DFT results

first In-P hydrolysis transition state (InP cluster model In(OH)2(H2O)-PH2, aqueous), 4 further explicit waters, in pure water, hydrolysis; at this point: 3 H transfers | ωB97M-V/SMD//B3LYP-D4 | Wiberg bond index of the In–P bond to the leaving group 0.71 | IAO net charge q(In) of the central atom 1.44 e | charge of the departing P atom in the intrinsic atomic orbital basis -0.03 e
the sixth transition state in the aqueous oxidation of the In-P bond of In(OH)2(H2O)-PH2 (a cluster model of InP) by H2O2, 3 further explicit waters, etchant at 1 mol/L, multistep oxidation; at this point: In-P breaks | ωB97M-V/SMD//B3LYP-D4 | Wiberg bond index of the In–P bond to the leaving group 0.09 | IAO net charge q(In) of the central atom 1.60 e | charge of the departing P atom in the intrinsic atomic orbital basis 0.57 e
In(OH)2(H2O)-PH2 in water, reactant state, dash marks the bond to be attacked | ωB97M-V/SMD//B3LYP-D4 | Wiberg bond index of the In–P bond to the leaving group 0.90 | IAO net charge q(In) of the central atom 1.38 e | charge of the departing P atom in the intrinsic atomic orbital basis -0.27 e | energy of the highest occupied molecular orbital -9.118 eV | LUMO eigenvalue (state may have diffuse character) 0.240 eV
2nd TS of In-P scission in InP wet etching (etchant H2SO4, water solvent, cluster model In(OH)2(H2O)-PH2), 3 further explicit waters, etchant at 1 mol/L, its parts already together, a path on which the metal first binds the new group; at this point: 2 H transfers | ωB97M-V/SMD//B3LYP-D4 | Wiberg bond index of the In–P bond to the leaving group 0.69 | IAO net charge q(In) of the central atom 1.40 e | charge of the departing P atom in the intrinsic atomic orbital basis -0.10 e